{"formula": "HfGe3Si2N8", "sg": "C2/m, monoclinic", "case": "C-on-N substitution (next to 1 Ge, 1 Hf and 2 Si), 1 of 16 replaced", "xc": "PBEsol+SOC", "total magnetic moment per cell [μB]": 0.933, "maximum local spin moment [μB]": 0.304, "highest atom-resolved orbital moment mL in absolute value [μB]": 0.003}
{"formula": "PdCuZn2", "sg": "P4/mmm, tetragonal", "case": "neutral Cu on the Zn site, 32-atom simulation cell", "xc": "r2SCAN+rVV10", "D(E) averaged from about 0.4 eV below to about 0.4 eV above EF [states/eV per atom]": 0.318}
{"formula": "SrMnNiAs2", "sg": "I-4m2, tetragonal", "case": "Co-on-Mn substitution, 1 of 5 replaced", "xc": "PBEsol+DMFT", "largest long-lived d-shell local moment in the paramagnetic state [μB]": 3.161, "max. instantaneous d moment [μB]": 3.416}
{"formula": "NaAuPbTe2", "sg": "P-1, triclinic", "case": "neutral vacant Na site, 30-atom supercell, elemental reference states", "xc": "HSE", "remark": "doubtful: it includes the strain energy of another functional's geometry", "formation energy [eV]": 2.50}
{"formula": "Cs2ThI6", "sg": "P-3m1", "case": "Cl substituting for I, 1 in 18", "xc": "GGA-PBEsol", "substitution energy E_sub [eV]": -0.86}
{"formula": "TaPt2Se5Te", "sg": "Cm, monoclinic", "xc": "LDA", "D(E) averaged from about 0.4 eV below to about 0.4 eV above EF [states/eV per atom]": 0.328}
{"formula": "Ba3Mg2Zn", "sg": "P4/mmm, tetragonal", "case": "(110) slab, 11.6-Å-thick slab", "xc": "vdW-DF2", "remark": "doubtful: it includes the strain energy of another functional's geometry", "E_surf [J m⁻²]": 0.38}
{"formula": "Co2ZrSi2", "sg": "I4/mmm", "case": "Mn substituting for Zr, 1 in 5", "xc": "LDA", "remark": "doubtful: it includes the strain energy of another functional's geometry", "substitution energy E_sub [eV]": 3.75}
{"formula": "Ta3W3B4", "sg": "Cm, monoclinic", "xc": "GGA-PBEsol", "D(E) averaged from about 0.4 eV below to about 0.4 eV above EF [states/eV per atom]": 0.326}
{"formula": "Ba3Pt7Sn2", "sg": "C2/m, monoclinic", "xc": "HSE", "D(E) averaged from about 0.4 eV below to about 0.4 eV above EF [states/eV per atom]": 0.313}
{"formula": "La6IrCo", "sg": "R-3, rhombohedral", "xc": "PET-OMat-S (machine-learned potential)", "formation energy per atom [eV per atom]": -0.24}
{"formula": "Ba4C2N4Br2ICl", "sg": "P1, triclinic", "xc": "GGA-PBEsol", "remark": "doubtful: it relaxed to a cell whose proportions differ from the given one's by over 8%", "mean atomic volume [Å^3/atom]": 26.3}
{"formula": "Sr5CaAs4P2", "sg": "Amm2", "xc": "MACE-MPA-0 (machine-learned potential)", "bulk elastic modulus [GPa]": 43}
{"formula": "Sr2FeNbO6", "sg": "P21/c", "xc": "HSE", "remark": "not the ground state", "mean atomic volume [Å^3/atom]": 12.4}
{"formula": "TaNbAsP", "sg": "P1, triclinic", "case": "neutral P on the As site (next to 2 Nb and 4 Ta), 24-atom simulation cell", "xc": "optB88-vdW", "D(E) averaged from about 0.4 eV below to about 0.4 eV above EF [states/eV per atom]": 0.241}
{"formula": "ZrV2", "sg": "P6_3/mmc, hexagonal", "case": "(10-10) slab, 13.4-Å-thick slab", "xc": "HSE12s", "workfunction [eV]": 3.54}